Calculated properties

[r2SCAN+rVV10//rev-vdW-DF2] the reaction Ir(MeCp)* + O* → Ir(cyclo[C(CH2)CHCHCHCH])* + OH* on Ir(111) (remark: this method puts whole depositions too far uphill): ΔE of reaction with adsorbates at infinite separation = 0.30 eV
[HSE06 on r2SCAN geometries] InGaZnO4 (amorphous, quench rate = 3 K/ps), O atom (bonded to 1 In, 2 Ga and 1 Zn at 1.82 to 2.40 Å), quenched, defect-free, sample ID 2 (remark: such values missed their lab check; a learned potential made the glass): NQCC C_Q for ¹⁷O = 3.70 MHz
[DFT-r2SCAN] P21/c-phase ZrO2 doped with lanthanum (6.25% of cations), with oxygen vacancies on 1.56% of oxygen sites for charge compensation and on another 3.12% without compensation, stress-free, Zr30La2O61 SQS supercell, one configuration (remark: not checked against measurements): εr^S (static, mean) = 21.5, orientationally averaged ε∞ = 5.47, minimum principal value of the static relative permittivity tensor at fixed strain = 17.8, ε2^S (static, ε1^S ≤ ε2^S ≤ ε3^S, principal values) = 22.4, highest principal component of the static clamped-strain permittivity = 24.4
[PBE0-D3(BJ)] gas-phase reaction Sn(NHMe)4 → SnH(NHMe)3 + HN=CH2 (remark: not checked against measurements): ΔrH(298 K) = 119.5 kJ/mol, reaction entropy at 298 K and 1 bar = 172 J/(mol K)
[harmonic transition-state theory on r2SCAN+rVV10//rev-vdW-DF2] the reaction SiHCl2* → SiHCl* + Cl* on Si-terminated HfSi(210) (axes b < c < a) (remark: the same calculation in rev-vdW-DF2 missed its lab check on barriers): log10 kf(200 °C) in s⁻¹ = 11.3, log10 kf(300 °C) in s⁻¹ = 11.6, log10 kf(400 °C) in s⁻¹ = 11.8, log10 kb (s⁻¹ per site, unit coverages) at 300 °C = 8.2
[harmonic transition-state theory on rev-vdW-DF2] the reaction Ru(EtCp)(dmpd)* → Ru(EtCp)* + dmpd* on Ru(10-11), dmpd: 2,4-dimethylpentadienyl (remark: this method missed its lab check on barriers; the path may rise further; only an estimate, as no saddle converged): log10 kf(200 °C) in s⁻¹ = 8.2, log10 kf(300 °C) in s⁻¹ = 9.0, log10 kf(400 °C) in s⁻¹ = 9.6, log10 kb (s⁻¹ per site, unit coverages) at 300 °C = -21.5, log10 of the reactive uptake coefficient per gas-surface collision at T = 300 °C = 0.0
[HSE06 on r2SCAN geometries] a-In–Ga–Zn–O with cation ratio In:Ga:Zn = 4:1:1, O atom (bonded to 3 In and 1 Ga at 1.94 to 2.55 Å), quenched, defect-free, sample ID 4 (remark: such values missed their lab check; a learned potential made the glass): NQCC C_Q for ¹⁷O = 3.16 MHz
[r2SCAN+rVV10] amorphous Al2O3 with 7.2 OH groups/nm², Cl atom (bonded to Hf, and to Al of the surface) of intact adsorbed HfCl4, adsorbed at a surface density of 0.90 × 10¹⁴ per cm² (remark: one small patch, and a learned potential made the glass; the surface is metastable, as it has a lower form; a bond of the surface opens): d(Cl–Hf) = 2.59 Å, r(Cl_ads–Al_surf) = 2.37 Å, z − z(top heavy atom of the adsorbate-free surface) = 0.3 Å
[PBEsol on HSE06 geometries] 4H-SiC (P63mc), interstitial Si, 4H polytype, charge -1, spin 1/2, about C1 symmetry, nucleus: Si with 4 C at 1.88 to 1.92 Å, 2.91 Å from the atom with the most spin (remark: this charge is never the stable one): Voronoi spin population of the atom = 0.042 electrons
[DFT-PBEsol] RuAl (Pm-3m), randomly distributed substitutional Cu on Ru sites, Ru-site fraction 6%, overall site fraction 2.8/100: density of states at the Fermi level = 0.74 states/(eV atom)
[rev-vdW-DF2//r2SCAN+rVV10] bare (001) face of TiSi2 in the C54 structure (Strukturbericht notation), reaction Ru(tmm)(CO)3 → Ru(tmm)(CO)2* + CO* (Ru(tmm)(CO)3 = tricarbonyl(trimethylenemethane)ruthenium) at a full inhibitor layer of trimethoxy(propyl)silane (bound by Si(nPr)(OMe)3 → SiC5H13O2* + CH3O*; 1.3 per nm²), 1.57 nm² surface unit cell (remark: not checked against measurements; the inhibitors move aside, over an unknown barrier; the slab has a lower form; the top may be a constrained point on the way into the layer): transition-state energy relative to the separated reactants = -0.33 eV, transition-state destabilization by the inhibitor (positive if raised), inhibited minus uninhibited surface at their respective best sites = 1.93 eV
[DD-RSH-CAM] InAl7N8 (Cm), antimony-on-aluminum substitution (SbAl), chemically ordered alloy, 2a site, 4 N neighbors, mean bond length 1.91 Å (remark: a charge may not be stable): q_min (lowest stable charge state) = -2 e
[DFT (LDA)] tetragonal P42/nmc phase of HfO2 with Al (6.25% of cation sites) and Ce (3.12% of cation sites), charge-balanced by vacancies on 1.56% of the O sublattice, stress-free, Hf29Al2CeO63 SQS supercell, one configuration (remark: the same calculation in r2SCAN+rVV10 missed its lab check; the tetragonal cell is distorted, and is tetragonal only on average): relative energy with respect to the ferroelectric Pca2_1 phase = -2.9 meV per formula unit
[DFT-r2SCAN] GeSi3 (P-4m2), erbium-on-silicon substitution (ErSi), ordered alloy, Wyckoff 2g, site coordination 2 Si + 2 Ge, d_avg = 2.38 Å: r_min(Er–Ge), charge state q = +1 = 2.65 Å, magnitude of the Er displacement from its lattice site for defect charge +1 = 0.90 Å, r_min(Er–Si), charge state q = 0 = 2.63 Å, magnitude of the Er displacement from its lattice site for defect charge 0 = 1.46 Å, r_min(Er–Si), charge state q = -1 = 2.78 Å, magnitude of the Er displacement from its lattice site for defect charge -1 = 0.89 Å
[scalar-relativistic r2SCAN] an isolated pair of neutral N and Cu atoms, lowest electronic state found, head-on collision, by centre-of-mass energy (remark: not checked against measurements): apsis of the collision at 1 eV = 1.336 Å, apsis of the collision at 3 eV = 1.269 Å, apsis of the collision at 10 eV = 1.133 Å, apsis of the collision at 30 eV = 0.953 Å, apsis of the collision at 100 eV = 0.726 Å, apsis of the collision at 300 eV = 0.543 Å
[r2SCAN+rVV10] bare AlN(11-20), reaction Mg (adatom) + Al (top layer) → Mg (top layer) + Al (adatom) (an adatom's exchange into the top layer), surface cell area 1.07 nm² (remark: not checked against measurements): activation energy = 1.54 eV, Ea,rev = 0.94 eV